DFT (r2SCAN) predicts that Ni14ZnAl (#38) has a density of states at the Fermi level of 1.01 per eV per atom.